At the SevenNet-0+D3(BJ) (machine-learned potential) level, NaH4PO5 (P21/m) shows an E_f of -1.69 eV atom⁻¹. When NaH4PO5 (Pna21) is measured, the formation enthalpy is -438.1 kcal/mol (298 K). At the optB88-vdW level, Ni4GeSi3 (Pm) (remark: doubtful: it includes the strain energy of another functional's geometry) shows an E_f of -0.38 eV atom⁻¹. According to vdW-DF-C09, Al₅GaPSb₄As (Pm) (remark: doubtful: it includes the strain energy of another functional's geometry) has an E_f of -0.22 eV atom⁻¹. At the DFT-LDA level, GaInSe₂ (P6₃mc) shows an E_f of -0.50 eV atom⁻¹. According to GGA-PBEsol, SnSiGeN₄ (Pm) has an E_f of -0.29 eV atom⁻¹. At the GGA-PBEsol level, Pb₂Ru (P4₂/mnm) shows an E_f of 0.31 eV atom⁻¹. According to DFT-LDA, AsI₃ (R-3) (remark: doubtful: it includes the strain energy of another functional's geometry) has an E_f of -0.59 eV atom⁻¹. In experiments on it, the formation enthalpy is -58.2 kJ/mol (D0_5, trigonal, 298 K). At the GGA-PBE level, Al₂GaP₃ (P3m1) (remark: doubtful: it includes the strain energy of another functional's geometry) shows an E_f of -0.55 eV atom⁻¹. According to GGA-PBEsol, Al₃PAsSb (P3m1) has an E_f of -0.32 eV atom⁻¹. At the GGA-PBE level, SnSi₅Ge₅C (Pm) (remark: doubtful: it includes the strain energy of another functional's geometry) shows an E_f of 0.24 eV atom⁻¹. According to GGA-PBEsol, an atomically thin sheet of orthorhombic GeSe (1L) (remark: doubtful: it includes the strain energy of another functional's geometry) has an E_f of -0.16 eV atom⁻¹. According to PBE+D4, a sheet of Ga6Se3TeS2 (remark: doubtful: it includes the strain energy of another functional's geometry) has an E_f of -0.49 eV atom⁻¹. According to GGA-PBE, NaAuO2 (C2/m) (remark: doubtful) has an E_f of -0.72 eV atom⁻¹. At the GGA-PBE level, an atomically thin sheet of Sc₂Sb₂SeS₃Te₂ shows an E_f of -0.88 eV atom⁻¹. At the GGA-PBE level, Mg₆SeTe₅ (P3m1) shows an E_f of -0.93 eV atom⁻¹. According to GGA-PBEsol, AlGaNP (P3m1) has an E_f of -0.54 eV atom⁻¹. According to revPBE, NiNa₂Cl₄ (Pbam) (remark: doubtful: it includes the strain energy of another functional's geometry) has an E_f of -1.21 eV atom⁻¹. At the rev-vdW-DF2 level, a sheet of SnMgTiTe4 (R3m) (1 layer) (remark: doubtful: it includes the strain energy of another functional's geometry) shows an E_f of -0.43 eV atom⁻¹. At the GGA-PBE level, TiB (Pnma) shows an E_f of -0.84 eV atom⁻¹. Experimentally, it has a formation enthalpy of -167.2 kJ/mol (SHS calorimetry). According to revPBE, SnAlY₂Si₂ (C2/m) has an E_f of -0.52 eV atom⁻¹. At the optB88-vdW level, IrLaGe₃ (I4mm) (remark: doubtful: it includes the strain energy of another functional's geometry) shows an E_f of -0.61 eV atom⁻¹. At the GGA-PBEsol level, Sn₂GeSi (Pmm2) shows an E_f of 0.11 eV atom⁻¹. According to MACE-MPA-0+D3(BJ) (machine-learned potential), Sb4S3Se3 (Pmc21) has an E_f of -0.33 eV atom⁻¹. At the GGA-PBE level, SiGe₂N₄ (P2₁/m) shows an E_f of -0.38 eV atom⁻¹. At the r2SCAN+D3(BJ) level, MoW₂TaS₈ (Pmm2) shows an E_f of -1.08 eV atom⁻¹. According to PET-OMAD-S (machine-learned potential), an atomically thin sheet of Mo₄SeS₅Te₂ has an E_f of -0.74 eV atom⁻¹. According to MACE-MPA-0 (machine-learned potential), Hf₂ZrGeO₈ (Pmm2) has an E_f of -3.07 eV atom⁻¹. According to revPBE, Hf₂ZrSr₃O₉ (Cmmm) (remark: doubtful: it includes the strain energy of another functional's geometry) has an E_f of -3.10 eV atom⁻¹. According to DFT-LDA, an atomically thin sheet of Sn₃CdO₄ (Amm2) (1L) has an E_f of -1.12 eV atom⁻¹. According to AM05, AlInAs₂ (Cm) (remark: doubtful: it includes the strain energy of another functional's geometry) has an E_f of -0.28 eV atom⁻¹. At the PET-OMat-S (machine-learned potential) level, GaAl₂In₃As₃Sb₃ (P31m) shows an E_f of -0.15 eV atom⁻¹. At the PET-OMat-S (machine-learned potential) level, AlGa₃In₂As₆ (Cm) shows an E_f of -0.30 eV atom⁻¹.